Pb5SSe4 (space group C2/m), Sb substituting for Pb (site 1 of 3), 1 in 15
functional: MACE-MPA-0 (machine-learned potential)
substitution energy E_sub: 0.94 eV

YNbO4 (space group P21), (100) surface, 15.6 Å film
functional: GGA-PBEsol
electron affinity: 4.10 eV

tetragonal ordered Hf0.5Zr0.5SiO4 (space group I-4m2, tetragonal)
functional: GGA-PBE
V/N: 11.1 Å^3/atom

Fe4Co (space group C2/m), (100) surface, 10.5 Å film
functional: WC
remark: doubtful
calculated Eg: 0.00 eV